| Compound | Space group | System | Theory | Remark | Result |
|---|---|---|---|---|---|
| amorphous indium gallium oxide with an atomic In:Ga ratio of 1:5 | - | H atom (neighbours Ga at 1.58 Å (which has 2 O); nearest O at 2.60 and 2.69 Å) at an O vacancy holding one H (charge 0; as H on metal; the missing O was bonded to 3 Ga; nearest metals Ga at 1.8 Å, Ga at 2.1 Å, Ga at 2.3 Å, Ga at 3.2 Å and Ga at 3.3 Å) | HSE06 on r²SCAN geometries | not checked against measurements; a learned potential made the glass; it may ionize in a larger cell; this form is never the stable one in HSE06 | isotropic ¹H hyperfine coupling 75.9 MHz; principal ¹H hyperfine value (smallest in size) 73.3 MHz; principal ¹H hyperfine value (middle in size) 74.4 MHz; principal ¹H hyperfine value (largest in size) 80.0 MHz |
| rock-salt ZrN | Fm-3m | r2SCAN structure | DFT (PBEsol) | - | product ρλ of resistivity and mean free path (constant mean free path) 6.68 ×10⁻¹⁶ Ω m² |
| gas-phase reaction GaMe2(tBu) → GaHMe2 + Me2C=CH2 | - | - | transition-state theory on r²SCAN-D4//PBE0-D3(BJ) | not checked against measurements | log10 of the high-pressure rate constant in s⁻¹ (200 °C) -2.9; log10 of the high-pressure rate constant in s⁻¹ (300 °C) -0.2; log10 of the high-pressure rate constant in s⁻¹ (400 °C) 1.7 |
| dissociation of an isolated HfF3(NH3) molecule into HfF2(NH3) and F⁻ upon capture of a free electron | - | - | B2GP-PLYP-D3(BJ)//ωB97X-D3(BJ) | not checked against measurements; the spin-orbit correction may lower a closed shell slightly too much | thermochemical threshold energy at 0 K 3.34 eV |
| tetragonal (P42/nmc) Hf0.25Zr0.75O2 with uncompensated O vacancies on 6.25% of the O sites | - | zero stress, one Zr24Hf8O60 special quasirandom structure (SQS) | r²SCAN+rVV10 | this method missed its lab check | mean static permittivity (at fixed strain) 51.7; lowest principal static permittivity (at fixed strain) 19.2; middle principal static permittivity (at fixed strain) 66.2; highest principal static permittivity (at fixed strain) 69.8 |
| F_O in amorphous In-Ga-Zn-O (In:Ga:Zn = 1:1:4) | - | charge -1, as a fluoride ion, with two electrons trapped near it, with F bonded to Zn at 2.02 Å, Zn at 2.05 Å, Zn at 2.31 Å, In at 2.32 Å | DFT (r2SCAN) | a learned potential made the glass; in a larger cell the conduction band may take its electrons | highest harmonic wavenumber of the defect's atoms, with the host held 356 cm-1; Bader charge of that F -0.81 e |
| hafnium oxide | Pca21 | P_O, site 4a, local environment Hf: 3, O: 1, mean bond length at the site 2.21 Å | DD-RSH-CAM | this method missed its lab check | highest stable charge 7 e; lowest stable charge -1 e |
| vacancy of Mo in free-standing monolayer MoSSe (Janus 2H) | - | - | dielectric-dependent range-separated hybrid r²SCAN | - | most stable charge with Fermi level in mid gap 0.00 e; highest stable charge 1 e; lowest stable charge -2 e |
| gas-phase ion-pair formation e⁻ + InMe(vinyl) → InMe⁺ + C2H3⁻ + e⁻ | - | - | ωB97M-V//ωB97X-D3(BJ) | not checked against measurements | thermochemical threshold energy at 0 K 8.16 eV |
| the gas-phase dissociative electron attachment e⁻ + C3F6 → C2F3 + CF3⁻ | - | parent molecule: hexafluoropropene | r²SCAN-D4//ωB97X-D3(BJ) | not checked against measurements | thermochemical threshold energy at 0 K 2.87 eV |
| reaction Ru(EtCp)(dmpd)* → Ru(dmpd)* + (EtCp)* on Ru(0001) | - | dmpd: 2,4-dimethylpentadienyl | optB88-vdW//rev-vdW-DF2 | this method puts whole depositions too far uphill; an adsorbed state has a lower form, perhaps behind a barrier | reaction energy (each species adsorbed separately) -2.29 eV |
| antipolar Pbca phase of ZrO2 with Y and Ta substituted on 6.25% and 6.25% of the cation sites, respectively | - | -2% biaxial strain relative to the polar phase's (001) plane, lowest-energy orientation for this phase, one Zr28Y2Ta2O64 SQS cell | HSE06 on r²SCAN+rVV10 geometries | not checked against measurements | computed band gap (counting any defect levels) 5.20 eV |